Simulation summary

tetragonal CoAg2Cu (space group P4/mmm, no. 123) by DFT (PBEsol) => cell volume per atom 13.9 A^3/atom
rhombohedral HgZn3S3Te (space group R3m, no. 160) by DFT (r2SCAN) => cell volume per atom 23.0 A^3/atom
monoclinic BaSrPt2Zn3 (space group Cm, no. 8) by DFT (PBEsol) => cell volume per atom 21.9 A^3/atom
V2Cu (space group Fmmm), +2.4% biaxial strain in the (001) plane by SG4 => cell volume per atom 12.8 A^3/atom
rhombohedral TaSeS (space group R-3m, no. 166) by rev-vdW-DF2 => cell volume per atom 20.9 A^3/atom
orthorhombic Fe2Ni5Pd5 (space group Pmm2, no. 25), Pmm2 order with 67% unlike pairs by DFT (PBEsol) => cell volume per atom 12.4 A^3/atom
monoclinic IrPd3Ni (space group Cm, no. 8) by DFT (PBEsol) => cell volume per atom 13.6 A^3/atom
AtIBr2 (space group Cmc21) by r²SCAN+D3(BJ) => cell volume per atom 40.1 A^3/atom